Calculated properties

According to LC-ωPBE-D3(BJ)/SMD//B3LYP-D4, the rupture of the Ge–N bond of GeF3-NHGe(OH)3 (a molecular model of the oxidised surface of germanium nitride) by the HF2⁻ anion in water (3 additional explicit water molecules, 1 M etchant, associative mechanism) (remark: this method missed its lab check) has a Gibbs energy of the fourth transition state relative to the separated reactants, Ge-F forms and H transfer, 25 °C of -20.5 kJ mol⁻¹, a ΔG of adduct intermediate IM4 with respect to the separate reactants at 25 °C of -81.0 kJ mol⁻¹, a Gibbs free energy change from the isolated reactants to the fifth transition state, which involves 2 hydrogen transfers, at 25 °C of -61.0 kJ mol⁻¹, a Gibbs free energy of the fifth intermediate (adduct) relative to the separated reactants at 25 °C of -82.6 kJ mol⁻¹, a Gibbs energy of the sixth transition state relative to the separated reactants (Ge-N breaks and H transfer, 25 °C) of -31.5 kJ/mol and a Gibbs free energy of the product complex relative to the separated reactants at 25 °C of -102.2 kJ mol⁻¹.
At the DLPNO-CCSD(T)/CBS//B3LYP-D4 plus ωB97M-V/SMD solvation level, silicon–carbon bond scission by the NH2O⁻ ion in water for SiC or SiCO modeled as the cluster SiF3-CH2SiH3 (3 additional explicit water molecules, 1 M etchant, associative mechanism) (remark: this method missed its lab check) shows a ΔG(isolated reactants → H-transfer TS4) at 25 °C of 76.0 kJ mol⁻¹, a ΔG of adduct intermediate IM4 with respect to the separate reactants at 25 °C of -19.3 kJ mol⁻¹, a Gibbs energy of the fifth transition state relative to the separated reactants (Si-C breaks and H transfer, 25 °C) of 56.8 kJ/mol and a Gibbs free energy of the product complex relative to the separated reactants at 25 °C of -138.4 kJ mol⁻¹.
According to ωB97M-V/SMD//B3LYP-D4, the aqueous HF + HCl etch step that breaks the Si-N bond of the SiCN model cluster Si(CH3)(NH2)2-NHSiH3 (associative reaction path, 1 M etchant as a preformed complex, 3 added explicit waters) (remark: this method missed its lab check; no saddle was found, so a constrained structure stands in for it) has a Gibbs free energy change at 25 °C on going from the separated reactants to transition state 4 (breaking of the Si-N bond) of -76.1 kJ mol⁻¹.
According to ωB97M-V/C-PCM//B3LYP-D4, the In-O bond-breaking step in the wet etch of In(OH)2(H2O)-OSi(OH)3 (cluster model of In silicate) by aqueous H2O2 (O-O bond retained) (extra explicit waters: 3, etchant: 1 M, path: new group binds to the metal first) (remark: this method missed its lab check; a structure keeps a stray imaginary mode; includes the metal's uptake of water; the metal may hold too few waters; forms with a further bridge, which can be much lower, were left out) has a Gibbs free energy change at 25 °C on going from the separated reactants to transition state 4 (breaking of the In-O bond) of 2.1 kJ mol⁻¹.
According to ωB97M-V/C-PCM//B3LYP-D4, the aqueous cleavage of the Si-N bond of Si(NHSiH3)2(NH2)-NHSiH3 (a cluster model of silicon nitride) by F⁻ with NH4⁺ (3 further explicit waters, etchant at 1 mol/L, its parts already together, associative path) (remark: this method missed its lab check) has a Gibbs free energy change at 25 °C on going from the separated reactants to transition state 4 (breaking of the Si-N bond) of 30.3 kJ mol⁻¹ and a Gibbs free energy of the product complex relative to the separated reactants at 25 °C of -37.9 kJ mol⁻¹.